Computed values

[r2SCAN+rVV10] bare NiSi(010), in the setting Pnma, whose b is the shortest axis, surface Si atom (bonded to 4 Ni and Si, and to C of the adsorbate; 0.2 Å above the adsorbate-free surface's top heavy atom; one of 2 alike) beside intact adsorbed C2H2, coverage 0.89 per nm² (remark: the thin slab distorts; the surface is metastable, as it has a lower form): smallest bond length d(Si–Ni) = 2.30 Å, largest bond length d(Si–Ni) = 2.46 Å, bonded Si–Si distance = 2.48 Å, length of the Si-C bond to the adsorbed species = 1.89 Å